Q: What does DFT (r2SCAN) give for chromium on a lattice site (CrTi) in Ti (P63/mmc)?
A: The magnetic moment on the Cr atom is 3.17 μ_B and the minimum Cr-Ti distance is 2.84 angstrom.

Q: What does optB86b-vdW on r2SCAN geometries give for Cr on Ti's site in Ti2AlC (P63/mmc)?
A: The magnetic moment on the Cr atom is 0 μ_B.